Simulation summary

Within r2SCAN-D4//ωB97X-D3(BJ), the reactant complex of the gas-phase abstraction Ru(C2H5)Cp(CO)2 + F → Ru(C2H4)Cp(CO)2 + HF (calculated as a doublet) (remark: not checked against measurements) is found to have an enthalpy relative to the separated reactants at 298 K of -191.0 kJ/mol.